First-principles data

an O vacancy holding one H in amorphous In-Sb oxide (In:Sb = 5:1) (mean over sites) was studied in HSE06 (remark: a learned potential made the glass; not checked against measurements; in r2SCAN it would probably ionise first at some sites), where its minimum barrier for a single hop converting M–H to hydroxyl, q = +1 equals 0.91 eV and its minimum one-step diffusion barrier for H hopping between metal neighbors in the +1 charge state equals 1.75 eV.